Sr3Ti2O7 in the Ruddlesden-Popper structure with lanthanum and sodium dopants on strontium sites (1 La and 1 Na in 2 formula units), lowest arrangement found, stress-free, space group P1, the ideal Ruddlesden-Popper cell's axes a ≤ b | PBEsol on r2SCAN+rVV10 geometries (remark: not checked against measurements) | mean Born effective charge of Na along a: 1.13 e | mean Born effective charge of Na along b: 1.12 e | mean Born effective charge of Na along c: 1.35 e | mean Born effective charge of Ti along a: 6.75 e | mean Born effective charge of Ti along b: 6.78 e | mean Born effective charge of Ti along c: 5.29 e